Boltzmann equation in r²SCAN+rVV10, with Si's mass set to 105 gives trigonal AlSiHSe [P-3m1, No. 164] (temperature: 300, mass of: Si, mass: 105.0) a mean free path above which phonons carry half of the heat at room temperature (Boltzmann transport equation, r²SCAN, altered mass for one element) of 25.5 nm.